According to DFT-HSE06, interstitial Ir in monoclinic HfO2 (space group P2_1/c) (N↑ − N↓ equivalent to 1 μB at q = 0 and 0 μB at q = -1, higher-lying local minimum at q = 0) (remark: one charge is never the lowest (negative U); the host also self-traps holes; from an extrapolated curve; such barriers missed their lab check, and real ones can be far lower) has a height of the crossing point above the initial-state minimum in the configuration coordinate diagram, hole capture at q = -1 of 1.90 eV.